{"compound": "AlInN4Sc2", "space_group": "R3m, #160", "method": "DFT (PBEsol)", "volume per atom [Å^3/atom]": 11}
{"compound": "Al2AuBaGe", "space_group": "I4mm, #107", "method": "SevenNet-0 (machine-learned potential)", "volume per atom [Å^3/atom]": 23}
{"compound": "BaSrTe2", "space_group": "P4/mmm, #123", "method": "M06", "calculated direct band gap [eV]": 3.037}
{"compound": "GeSi3Sn", "space_group": "R3m, #160", "method": "PET-MAD-S 1.6 (machine-learned potential)", "bulk modulus K [GPa]": 70}
{"compound": "TaNbWMo", "space_group": "P4mm", "method": "SevenNet-0 (machine-learned potential)", "single-crystal elastic constant C44 [GPa]": 33.33, "Hill-averaged Poisson ratio": 0.424, "isotropic aggregate V_P [km/s]": 4.628, "polycrystalline transverse sound velocity [km/s]": 1.685, "elastic Debye temperature θ_D [K]": 221.4}
{"compound": "CuRuSnZn", "space_group": "F-43m, #216", "method": "r2SCAN meta-GGA", "heat of formation [eV/atom]": 0.1}
{"compound": "InMn3Ti6Tl2", "space_group": "Cmmm, #65", "method": "DFT (PBEsol)", "remark": "doubtful: it relaxed to a cell whose proportions differ from the given one's by over 8%", "bulk modulus K [GPa]": 130}
{"compound": "Ni2ScSi2", "space_group": "I4/mmm, #139", "method": "DFT (PBEsol)", "heat of formation [eV/atom]": -0.9}
{"compound": "Pb2S3Tl2", "space_group": "C2/m, #12", "system": "-1% isotropic strain within the (001) plane", "method": "r²SCAN+rVV10", "strain energy [meV/atom]": 1.235, "mean in-plane stress σ_∥ (positive = tensile) [GPa]": -0.722}
{"compound": "Hg7S5SeTe", "space_group": "R3m, #160", "method": "DFT (PBEsol)", "volume per atom [Å^3/atom]": 22}
{"compound": "CdNiPbRh", "space_group": "F-43m, #216", "method": "DFT-LDA", "remark": "without LO-TO splitting", "maximum zone-center phonon frequency (no LO-TO splitting) [1/cm]": 173}
{"compound": "HfMg3O8Zn3", "space_group": "C2/m, #12", "method": "HSE06 hybrid DFT", "conduction-band effective mass [m_e]": 0.30}
{"compound": "MnRu2Sb", "space_group": "Fm-3m", "method": "OFR2", "calculated VBM–CBM gap [eV]": 0.0}
{"compound": "hexagonal Gd2O3", "space_group": "P-3m1", "system": "+3.38% shear strain between [1-100] and [0001]", "method": "rigid-ion Morse (force field)", "lowest q = 0 optical phonon frequency ν_opt (minus sign if imaginary) [1/cm]": 87.40}
{"compound": "TeS", "space_group": "P1", "system": "-1% biaxial strain in the (001) plane", "method": "r2SCAN meta-GGA", "remark": "doubtful: it relaxed to a cell whose proportions differ from the given one's by over 8%", "lowest q = 0 optical phonon frequency ν_opt (minus sign if imaginary) [1/cm]": 48.76, "relative permittivity ε_r (electronic contribution, averaged over directions)": 9.820, "long-wavelength index of refraction (isotropic average)": 3.134}
{"compound": "Ba3Mg2Cu2As4", "space_group": "P-3m1", "method": "LDA+SOC", "heat of formation [eV/atom]": -0.9}